Calculated properties

* a shorted capacitor of tetragonal (P4mm) BaTiO3 (001) between Pt(001) electrodes, 9 cation planes thick, ending in TiO2, fcc Pt strained to fit the film, abrupt single-domain model, polarity named as it started: spin-polarized r2SCAN+rVV10 on geometries relaxed without spin (remark: the same calculation in HSE06 missed its lab check; the film is so thin that its interfaces distort its middle; the film lost most of its polarization as it relaxed; carriers spilled into the film in r2SCAN+rVV10, so barriers and fields reflect a pinned band edge, not the interface) φBn at the interface where P points from the electrode into the film 0.00 eV, n-type Schottky barrier with polarisation pointing towards the interface -0.06 eV, φBp at the interface where P points from the electrode into the film 2.18 eV, p-type SBH (polarization into the interface) 2.23 eV
* magnesium aluminate spinel (Fd-3m, No. 227), substitutional Cr on the Al site (CrAl): r²SCAN no. of unpaired electrons for defect charge +2 1, no. of unpaired electrons for defect charge +1 2, no. of unpaired electrons for defect charge 0 3, no. of unpaired electrons for defect charge -1 4, m_loc(Cr), q = +2, PAW-sphere projection 1.13 μ_B, m_loc(Cr), q = +1, PAW-sphere projection 1.86 μ_B
* wurtzite Al0.83Sc0.17N doped with 12.5% La on the cation sites, zero stress, one Al34Sc8La6N48 special quasirandom structure (SQS), single-domain: r2SCAN+rVV10 (remark: not checked against measurements) C11 251 GPa, C12 136 GPa, C13 114 GPa, C33 236 GPa, C44 77 GPa
* Ge–N bond scission by H3PO4(aq) in the Ge(OH)3-NH2 cluster model of an oxidized Ge nitride surface, 3 additional explicit water molecules, 1 M etchant, associative mechanism: r2SCAN-D4/SMD//B3LYP-D4 (remark: this method missed its lab check; the change with temperature is unreliable) log10 of the Eyring rate constant per bond (s⁻¹) at 80 °C and 1 M etchant 6.1, log10 of the Eyring rate constant per bond (s⁻¹) at 160 °C and 1 M etchant 7.5
* heavily C-doped Si3Ge (P-4m2) with 2.08% substitution on the Si sublattice (7.5×10²⁰ cm⁻³), ordered alloy, periodic array of neutral dopants, site beside 4 Si, at the undoped r2SCAN lattice, site symmetry -42m, no spin-orbit coupling: TASK on r2SCAN geometries (remark: not checked against measurements; another form is close in energy, and other methods may prefer it) dopant scattering strength for electrons 0.21 eV from the band edge at scattering vector 0.57 Å⁻¹, as rms matrix element times cell volume 67 eV Å³
* c-boron phosphide, substitutional Sn on the P site (SnP), 1E20 defects/cc, defect charge -1, free-carrier scattering off: HSE06 (partly with r2SCAN force constants) + T-matrix and Boltzmann transport (remark: the same calculation in r2SCAN missed its lab check on dopants that give free carriers) κL (300 K, defect mass perturbation only) 163 W/(m K), κ_lat at 300 K with the defect modeled as a pure force-constant perturbation 394 W/(m K)
* α-cristobalite SiO2(101) surface with 4.9 single silanol groups per nm², band of the Si-O stretch of OH bonded to Si (mixed with the motion of the slab's own bonds; the lower in wavenumber of 2 such; one mode per cell) at the reacting site after the step O-H* + SiMe2(NMe2)2 → O-SiMe2(NMe2)* + HNMe2, A_cell = 1.6 nm²: r2SCAN+rVV10 (remark: not checked against measurements; the product may have lower forms) infrared intensity I⊥ (per cell, field perpendicular to the surface plane) 35 km/mol
* bare NiAl (110) substrate, C atom (bonded to 3 H and N; one of 2 alike) of intact adsorbed HNMe2, areal coverage of 1.08 per square nanometer: RPBE ΔSCF on r2SCAN+rVV10 geometries (remark: not checked against measurements; the hole is probably overscreened in this small cell) core-level C 1s binding-energy shift (relative to C bonded to 3 H and N in gaseous HNMe2, after adding the adsorbate-free surface's work function) -0.67 eV
* monoclinic zirconia (P2_1/c, No. 14), substitutional S on the O site (SO), O site in a shell of 3 Zr, mean radius 2.09 Å, charge states +6 and +5 with net moments of 0 μB and 1 μB respectively, the +6 state being metastable: HISS (remark: it has rearranged away from the named sites; one charge is never the lowest (negative U); an unsure charge correction; the host also self-traps holes; such values missed their lab check) vertical photoionization energy for hole emission from charge state +6 5.17 eV
* monoclinic (P21/c) ZrO2 with Zn on 9.38% of the cation sites and compensating vacancies on 4.69% of the O sites, stress-free, one quasi-random Zr29Zn3O61 cell: r2SCAN+rVV10 lattice parameter β of the monoclinic cell 99.0 deg, average volume per cation 34.81 Å^3
* CrB-type HfAl (Cmcm): RPBE (remark: not checked against measurements) (ρ₀λ)_a, constant mean free path 7.23 ×10⁻¹⁶ Ω m², ρ₀λ product along b (constant mean free path approximation) 21.6 ×10⁻¹⁶ Ω m², resistivity–mean free path product for transport along c, constant-λ approximation 20.1 ×10⁻¹⁶ Ω m², directionally averaged resistivity–mean free path product, constant-λ approximation 12.8 ×10⁻¹⁶ Ω m²
* the Σ5 (001) twist grain boundary in rock-salt ZrN: r2SCAN + Landauer transport (remark: this method missed its lab check on pure metals' clean boundaries; may not be converged) resistance-area product 1.25 fΩ m², mean probability of electron backscattering at the interface 56.9 %, Landauer conductance per unit area 0.4542 ×10¹⁵ S/m²
* NH3* → NH2* + H* on Mo(110) precovered with 5.3 Cl/nm², lateral cell area: 1.12 nm²: harmonic transition-state theory on RPBE//rev-vdW-DF2 (remark: the layer rearranges into a higher form than its reference, and a lower one may exist) log10 of the forward rate constant in s⁻¹ at 200 °C 2.7, log10 of the forward rate constant in s⁻¹ at 300 °C 4.4, log10 of the forward rate constant in s⁻¹ at 400 °C 5.6, log10 of the reverse rate coefficient in s⁻¹ per surface site at 300 °C, for unit coverages of the reacting species 0.5
* gaseous Ge(CH2Ph)Cl3, name: (benzyl)trichlorogermane: ωB97M-V//ωB97X-D3(BJ) Cl-centred 3p character of the orbital holding the additional electron in the structurally relaxed anion 40 %, Ge-centred 4s character of the orbital holding the additional electron in the structurally relaxed anion 25 %, Ge-centred 4p character of the orbital holding the additional electron in the structurally relaxed anion 22 %, C-centred 2p character of the orbital holding the additional electron in the structurally relaxed anion 8 %, root-mean-square radius of the excess electron's orbital at the optimized anion geometry 2.2 Å
* amorphous InGaZnO4 quenched at 270 K/ps, Ga atom (neighbours O at 1.86, 1.87, 1.88 and 1.89 Å; nearest metal Ga at 3.10 Å; 4.35 Å from the defect) at an O vacancy holding one H (charge 0; as H on metal; the missing O was bonded to 2 In and 1 Ga; nearest metals In at 2.0 Å, Zn at 2.2 Å, Zn at 2.6 Å, Zn at 2.7 Å and Ga at 2.9 Å): LAK on r2SCAN geometries (remark: not checked against measurements; a learned potential made the glass; it may ionize in a larger cell; the isotropic part lacks core polarization) A_iso(⁶⁹Ga) 42.8 MHz, ⁶⁹Ga principal HFCC (smallest in magnitude) 41.5 MHz, principal ⁶⁹Ga HFCC (middle in magnitude) 41.7 MHz, ⁶⁹Ga hyperfine principal value (largest in magnitude) 45.1 MHz
* pristine Cu(111), reaction C4H4N* + H2O → pyrrole + OH* at a full inhibitor layer of pyrrole (bound by pyrrole → C4H4N* + ½ H2; 4.0 per nm²), A = 1.48 nm², P = 10 Pa: transition-state theory on optB88-vdW//r2SCAN+rVV10 (remark: r2SCAN+rVV10 missed its lab check on layers' densities and losses; other bonds change too) EA (Arrhenius) for volatile product desorption at 250 °C 0.90 eV, log10 k in s⁻¹ for the product desorption step at 250 °C 9.3
* an isolated pair of neutral Na and Mn atoms, lowest electronic state found, spin-unrestricted: scalar-relativistic r2SCAN 2M_S at R = 0.15 Å 2, 2M_S at R = 0.2 Å 2, 2M_S at R = 0.25 Å 2, 2M_S at R = 0.3 Å 2, 2M_S at R = 0.35 Å 2, 2M_S at R = 0.4 Å 2
* Al,Sc-codoped polar orthorhombic (Pca2_1) ZrO2 with Al on 3.12% and Sc on 3.12% of the cation sites and compensating vacancies on 1.56% of the O sites, stress-free, single Zr30AlScO63 special quasirandom structure, collective polarization reversal through the Pbcm intermediate with oxygen crossing the cation planes: r2SCAN+rVV10 (remark: this method missed its lab check; real films switch at far lower fields) ideal coercive field from the steepest point of the switching energy profile, forward 13.0 MV/cm, intrinsic switching field from the maximum slope of the energy path, backward 13.2 MV/cm
* single Rh atom adsorbed at an A-type, square-microfaceted step of Ru(0001): r2SCAN+rVV10 (remark: this method missed its lab check on barriers; the program warned about an electronic state; the slab's magnetism may be an artefact) barrier for adatom descent by rolling over the step edge, from the upper-edge site 0.885 eV, EES (hopping), descent saddle relative to terrace saddle 0.453 eV
* adsorbed CH3CH(CH2)CH3 on the Al/Rh-terminated (110) surface of RhAl, lateral cell area: 1.01 nm²: rev-vdW-DF2 (remark: not checked against measurements) E_form per adsorbate (mean, 1.0 nm⁻², reference states CH4(g), H2(g)) 2.28 eV, E_form per adsorbate (mean, 3.0 nm⁻², reference states CH4(g), H2(g)) 2.22 eV, E_form per adsorbate (mean, 4.0 nm⁻², reference states CH4(g), H2(g)) 2.21 eV, E_form per adsorbate (mean, 4.9 nm⁻², reference states CH4(g), H2(g)) 2.52 eV, E_form per adsorbate (mean, 5.9 nm⁻², reference states CH4(g), H2(g)) 3.06 eV
* clean (100) surface of TiN, reaction [C4H7O]* + Mo(NtBu)2(NMe2)2 → NMe2* + [C4H7O]Mo(NtBu)2(NMe2)* (Mo(NtBu)2(NMe2)2 = bis(tert-butylimido)bis(dimethylamido)molybdenum) at a full inhibitor layer of butanal (bound by butanal → C4H7O* + ½ H2; 5.6 per nm²), slab cell with a surface area of 1.78 nm²: optB88-vdW//r2SCAN+rVV10 (remark: not checked against measurements; from a constrained structure, not a true saddle; its electronic state is in doubt) activation barrier relative to the adsorbed state 6.13 eV
* β-Si3N4(0001) with 6.0 NH2 and 6.0 NH per nm², Mg atom (in C5H5Mg; bonded to 2 C, and to 3 N of the surface) of the adsorbed product of the step N-H* + MgCp2 → N-Mg(C5H5)* + CpH, coverage 0.67 per nm²: r2SCAN ΔSCF on r2SCAN+rVV10 geometries (remark: its lab check passed, but had no case like this; its calibration, in a metal, may not carry over; the product may have lower forms) Mg 2p3/2 BE (vs. E_vac of the adsorbate-free surface, one-point calibration to experiment) 54.01 eV
* gas-phase reaction GaH2(NHMe) → GaH3 + HN=CH2: transition-state theory on PBE0-D3(BJ) (remark: not checked against measurements; the saddle lies below the separated products) lg(k∞/s⁻¹) at T = 200 °C -4.7, lg(k∞/s⁻¹) at T = 300 °C -1.6, lg(k∞/s⁻¹) at T = 400 °C 0.6
* the gas-phase ligand exchange WCl6 + Al(C2H5)3 → W(C2H5)Cl5 + Al(C2H5)2Cl: r2SCAN-D4//ωB97X-D3(BJ) (remark: not checked against measurements) Δ‡H at 298 K (singlet PES, referenced to separated reactants) 58.7 kJ/mol